Calculated properties

C3 Si5 in R3m, rhombohedral was studied in r²SCAN+D3(BJ)-ATM, where its D(E) averaged from about 0.2 eV below to about 0.2 eV above EF equals 0.152 states/eV per atom. Within OFR2, N1 Sn1 Ti2 in R3m, rhombohedral is found to have a D(E) averaged from about 0.2 eV below to about 0.2 eV above EF of 0.590 states/eV per atom and a ⟨vF⟩ of 3.719 10⁵ m/s.